First-principles data

Q: What does MACE-MPA-0 (machine-learned potential) give for HfZrTiN3 in P-3m1, #164 (P-3m1 chemical order, 0% hetero-pairs)?
A: The energy relative to the P3m1 order is 6.937 meV/atom.

Task: estimate the PET-OMAD-S (machine-learned potential) result for AlBN2 in R3m.
Answer: formation energy -1.06 eV/atom

Task: estimate the LDA (VWN) result for IrPtAl2 in P4/mmm, #123 (in the CoPtAl2 lattice).
Answer: density of states within about 0.2 eV of the Fermi level 0.491 states/eV per atom and mean Fermi velocity 4.322 10⁵ m/s

Task: estimate the PBE+D3(BJ) result for W3TaS4Se4 in P3m1, #156 (-0.8% (0001) biaxial strain).
Answer: density of states within about 0.4 eV of the Fermi level 0.197 states/eV per atom, energy relative to the unstrained cell 2.133 meV/atom and mean in-plane stress, positive in tension -2.124 GPa

Task: estimate the PBE result for Al2CoCu in P4/mmm, #123 (+2.4% uniaxial deformation along [110], cell otherwise fixed).
Answer: density of states within about 0.2 eV of the Fermi level 0.517 states/eV per atom and mean Fermi velocity 4.223 10⁵ m/s

Task: estimate the rSCAN result for RhCo in R-3m, #166 (remark: doubtful: it includes the strain energy of another functional's geometry).
Answer: energy relative to the P-6m2 structure 24.00 meV/atom

Task: estimate the LDA result for CsCl-type MnHg in Pm-3m.
Answer: magnetic moment 0.00 μB/atom

Task: estimate the PBE result for LaYAl2O6 in I-42m, #121 (-3% (001) biaxial strain).
Answer: energy relative to the unstrained cell 21.46 meV/atom and mean in-plane stress, positive in tension -11.01 GPa

Task: estimate the PET-OMAD-S (machine-learned potential) result for Ge3Si3N8 in Cc, #9 (-0.5% (100) biaxial strain).
Answer: volume 11.4 Å³/atom

Task: estimate the PBEsol result for Cs2NaCuO2 in C2/m, #12.
Answer: elastic Debye temperature 123.1 K

Task: estimate the SCAN result for SnGeN2 in Ima2, #46.
Answer: calculated band gap 0.94 eV

Q: What does MACE-MPA-0 (machine-learned potential) give for HfVC in Pnma?
A: The shear modulus (Hill average) is 46.94 GPa and the Young's modulus (Hill average) is 126.5 GPa.

Q: What does PBE give for KLiNb2O6 in R3m (R3m order with 20% unlike pairs)?
A: The energy relative to the R3 order is 309.3 meV/atom.

Task: estimate the PBEsol result for Y2ScInN4 in C2/m, #12 (+1.2% axial strain in the [001] direction).
Answer: energy relative to the unstrained cell 1.530 meV/atom and uniaxial stress, positive in tension 3.096 GPa

Q: What does r²SCAN+rVV10 give for HgSiNSb in P3m1, #156?
A: The volume is 21.4 Å³/atom.

Measurements on unstrained BaTiO3 (tetragonal, P4mm) find a smallest direct gap of 3.05 eV (single crystal, 298 K, from k^2 extrapolation, optical absorption edge).
Task: estimate the GW (G0W0 from PBE) result for tetragonal BaTiO3 in P4mm, #99 (+3% (110) biaxial strain).
Answer: calculated smallest direct gap 3.701 eV